{"formula": "cubic Na7LiTe4", "sg": "P-43m", "xc": "DFT-PBEsol", "volume per atom [Å3/atom]": 30.7}
{"formula": "rhombohedral Ca2AuO2Br", "sg": "R-3m", "xc": "SevenNet-0 (machine-learned potential)", "formation energy [eV/atom]": -2.08}
{"formula": "ScAuAg2", "sg": "I4/mmm", "xc": "PET-OMat-S (machine-learned potential)", "bulk modulus [GPa]": 93}
{"formula": "monoclinic Zn3CdO2S2", "sg": "C2", "xc": "DFT-HSE06", "volume per atom [Å3/atom]": 16.5}